Simulation summary

When a Cd interstitial (Cdᵢ) in ordered Cd₀.₅Zn₀.₅Te [I-42d, no. 122] is calculated with r²SCAN+rVV10 with HSE06 band edges (remark: further charges may be stable), the (+/2+) thermodynamic transition level above the valence band edge is 1.08 eV, the (+/2+) thermodynamic transition level below the conduction band edge is 0.79 eV, the (0/+) thermodynamic transition level above the valence band edge is 1.43 eV and the (0/+) thermodynamic transition level below the conduction band edge is 0.45 eV.
When a vacancy on the O sublattice (V_O) in O₁₇P₆Sr₂ [P2₁, no. 4] (Wyckoff position 2a (0.46, 0.52, 0.56)) is calculated with HSE06 (remark: further charges may be stable), the (0/2+) thermodynamic transition level above the valence band edge is 2.67 eV and the (0/2+) thermodynamic transition level below the conduction band edge is 4.82 eV.